Computed values

amorphous InGaZnO4 (cooled at 270 K/ps), O atom (bonded to 2 In, 1 Ga and 1 Zn; 3.44 Å from the defect) at interstitial H (charge -1; as a hydroxyl; nearest metals Ga at 2.4 Å, In at 2.6 Å, In at 2.6 Å, Zn at 3.0 Å and Ga at 3.2 Å) by LAK on r²SCAN geometries (remark: such values missed their lab check; a learned potential made the glass; it may ionize in a larger cell; metals trap two of the electrons, and in HSE06 such forms are almost never as stable as charge +1; includes a lasting rearrangement of the glass) => ¹⁷O quadrupole coupling constant (C_Q) 2.90 MHz